r2SCAN gives hexagonal HfZrN2 (space group P63/mmc, no. 194) (nonmagnetic calculation) an average volume per atom of 12 A^3/atom. r2SCAN gives orthorhombic Mg2VN3 (space group Cmc21, no. 36) an average volume per atom of 12 A^3/atom.